hexagonal Ba$_{3}$Ti$_{3}$O$_{6}$(BO$_{3}$)$_{2}$ (P$\bar{6}$2m) by HSE06 hybrid DFT -> calculated minimum direct band gap 4.15 eV
AgCu3S2 (P21) by HSE06 hybrid DFT -> calculated minimum direct band gap 0.97 eV
orthorhombic BaAg$_{2}$SnSe$_{4}$ (I222) by HSE06 hybrid DFT -> calculated minimum direct band gap 1.24 eV
tetragonal CsSn$_{2}$I$_{5}$ (I4/mcm) by HSE06 hybrid DFT -> calculated minimum direct band gap 2.35 eV